Simulation summary

We ran HSE06 on Cs2 Ni2 Pd1 S4 (space group Fmmm) and found that its calculated minimum direct band gap is 2.55 eV and its calculated band-gap energy (incl. SOC) is 2.28 eV.
When Au1 Br6 Tc1 (space group C2/m) is calculated with r2SCAN+rVV10, the effective mass of electrons is 1.60 mₑ.
We ran r²SCAN on Fe1 Ta1 Ti4 (space group C2/m) and found that its average Ti Bader charge is 0.78 e, its average Ta Bader charge is -1.09 e and its average Fe Bader charge is -2.02 e.
When C₁₆H₂₈O₂S₂Si₄ (space group P1̄) is calculated with r2SCAN+rVV10, the O-site Vzz is 8.58 ×10²¹ V/m², the asymmetry parameter of the electric field gradient at O is 0.19, the abs(CQ) for O is 5.31 MHz, the position of the highest-frequency peak in the oxygen NQR spectrum is 1.58 MHz, the S-site Vzz is 16.1 ×10²¹ V/m² and the asymmetry parameter of the electric field gradient at S is 0.31.
When Cs1 I5 Ra2 (space group Immm) is calculated with HSE06, the calculated minimum direct band gap is 4.07 eV, the calculated band-gap energy (incl. SOC) is 3.82 eV and the calculated minimum direct band gap with spin-orbit coupling is 3.82 eV.
We ran r²SCAN on Au3 Ga1 Zr2 (space group Fmmm) and found that its worst-axis ρ0λ is 30.2 ×10⁻¹⁶ Ω m².
When Ir1 K2 La2 O7 (space group R3̄c) is calculated with HSE06, the calculated minimum direct band gap is 2.22 eV.
When Na1 Nb1 Se2 (space group P6₃/mmc) is calculated with r²SCAN, the average Na Bader charge is 0.84 e, the average Nb Bader charge is 1.37 e and the average Se Bader charge is -1.11 e.
We ran r²SCAN on Co2 Hf1 Mn1 (space group Fm3̄m) and found that its site-resolved magnetic moment (Hf) is -0.32 μ_B, its site-resolved magnetic moment (Mn) is 3.49 μ_B and its site-resolved magnetic moment (Co) is 1.28 μ_B.
When KF2 (space group C2) is calculated with r²SCAN, the ΔHf is -2.01 eV atom⁻¹.
When MgHfZr2 (space group R-3m) is calculated with r²SCAN, the reflectance trough wavelength is 410 nm and the reflectivity at the dip wavelength is 53 %.
When Ca3 K2 O10 Si3 (space group P1̄) is calculated with HSE06, the calculated minimum direct band gap is 6.02 eV and the calculated band-gap energy (incl. SOC) is 5.85 eV.
When Ge1 K1 Rb1 S3 (space group C2/m) is calculated with r2SCAN+rVV10, the energy offset between the first and second valence bands is 0.02 eV.
When Ga1 La2 Ni1 O6 (space group P2₁/c) is calculated with r2SCAN+U, the E_above_hull is 27 meV/atom and the density is 7.14 g/cm^3.
When Ga4Sb3As (space group I-42m) is calculated with HSE06, the calculated bandgap is 0.88 eV. Experiment gives GaAs0.25Sb0.75 (alloy, F-43m) a band gap of 0.68 eV (polycrystal, 300 K, optical).
We ran r²SCAN on Ca1 Pt1 Sc1 (space group Pnma) and found that its colour parameter L* is 75, its CIELAB a* is -2, its b* value is 17 and its chroma C* is 17.
We ran r²SCAN on Ni1 Si2 Yb1 (space group Cmcm) and found that its DOS at EF is 0.59 per eV per atom.
We ran r2SCAN+rVV10 shifted to the HSE06 gap on ordered AlSeBr₀.₅Cl₀.₅ (space group Cm) and found that its principal index of refraction at λ = 589 nm with vibration direction 46° from c is 2.04, its refractive index at 589 nm for light polarized at 18° to a is 2.08 and its refractive index for 589 nm light polarised parallel to the b-axis is 2.12.
When Ba1 Cl1 N1 O3 (space group Pnma) is calculated with r2SCAN shifted to the HSE06 gap, the index of refraction along a at a wavelength of 589 nm is 1.84, the refractive index for 589 nm light polarised parallel to the b-axis is 1.83 and the refractive index along the c axis at 589 nm is 1.65.
When Ag3 Au2 Y4 (space group P3̄m1) is calculated with r²SCAN, the average Y Bader charge is 1.62 e, the average Ag Bader charge is -0.95 e and the average Au Bader charge is -1.83 e.
We ran r2SCAN+U on F6 Mn1 Mo1 Na1 (space group P3̄1c) and found that its me* (DOS) is 0.36 mₑ, its effective DOS Nc (T = 300 K) is 5.5e+18 cm^-3, its splitting between the lowest CB and the next like-spin CB is 1.15 eV, its spin splitting between the conduction band edges is 0.53 eV, its effective mass (holes) is 38 mₑ and its density-of-states mass md* for holes is 18 mₑ.
When boron monoselenide (BSe) (space group P3̄m1) is calculated with r2SCAN+rVV10, the effective mass of electrons is 0.37 mₑ.
We ran r2SCAN+rVV10 on As1 Hg1 P1 (space group R3m) and found that its calculated slope of the minimum direct gap vs. ln(V/V0) is 1.80 eV and its B is 24.3 GPa.
We ran r2SCAN+U on H2 O12 Pu1 S3 (space group P1̄) and found that its average Pu Bader charge is 2.81 e, its average H Bader charge is 0.67 e, its average S Bader charge is 4.12 e and its average O Bader charge is -1.38 e.